Computed values

Zn2SnSiN4 (space group I-4), +2% biaxial strain in the (001) plane by r²SCAN → average volume per atom 11.9 Å3/atom
SrCr2C2 (space group I4/mmm), -0.5% biaxial strain in the (001) plane by HSE06 → average volume per atom 14.7 Å3/atom
TiTa2W3 (space group P-3m1) by r²SCAN → average volume per atom 16.5 Å3/atom
Sc3Ti2GaCo6 (space group Immm) by PET-OMat-S (machine-learned potential) → average volume per atom 13.9 Å3/atom
SrCa2Bi2 (space group P-3m1) by r²SCAN+SOC → average volume per atom 38.1 Å3/atom
Mg5O2Te3 (space group I-4m2) by HSE06 → average volume per atom 22.4 Å3/atom
Ag5Al (space group P4/mmm), at 6 GPa by EAM (force field) → average volume per atom 16.1 Å3/atom
Ga5AlN6 (space group P3m1) by PET-OMAD-S (machine-learned potential) → average volume per atom 11.2 Å3/atom